- CsTlCu2Cl4 (I222): DD-RSH-CAM calculated bandgap energy 5.96 eV
- tetragonal Ti5Co4Al (P4/mmm), ε_biax = -1% in the (110) plane: WC (remark: doubtful) magnetic moment 0.22 Bohr magnetons per atom